Computed values

LaCrO4 (space group I41/amd), temperature: 600 by Boltzmann equation in r2SCAN+U -> average frequency-normalised phonon broadening at 600 K from r2SCAN+U Boltzmann transport calculations 11.18 %
tristrontium uranate (space group P2₁/c, No. 14), temperature: 600 by Boltzmann equation in r2SCAN+U -> average frequency-normalised phonon broadening at 600 K from r2SCAN+U Boltzmann transport calculations 14.6 %
chromium niobate (space group I4₁md, No. 109), temperature: 600 by Boltzmann equation in r2SCAN+U -> average frequency-normalised phonon broadening at 600 K from r2SCAN+U Boltzmann transport calculations 4.89 %, wave-like tunneling fraction of the lattice thermal conductivity at 600 K from the Boltzmann transport equation with r2SCAN+U 17.28 %